Simulation summary

Within r²SCAN, CaRu2GeAs in I4mm (under biaxial strain of -0.5% in the (100) plane) is found to have a lattice constant c of 10.05 Å, a density of 7.249 g/cm³, a mean distance to the nearest neighbour of 2.579 Å, a shortest distance from Ge to its first shell of neighbours of 2.418 Å, a longest distance from Ge to its first shell of neighbours of 2.669 Å and a strain normal to the (100) plane of 0.360 %.
Within r²SCAN, Fe4Ir in I4/m (+1% [110] uniaxial strain) is found to have a lattice constant c of 2.897 Å, a density of 11.05 g/cm³, a mean distance to the nearest neighbour of 2.512 Å, a shortest distance from Fe to its first shell of neighbours of 2.500 Å, a longest distance from Fe to its first shell of neighbours of 3.010 Å and a mean transverse strain of -0.342 %.